First-principles data

TiCoNiZn (110) (No. 216), 8.1 Å thick film | DFT (LDA) | calculated bandgap energy 0.00 eV
YNiCu (Pmma), (110) surface, 9.4 Å film | hybrid DFT (HSE06) | calculated bandgap energy 0.00 eV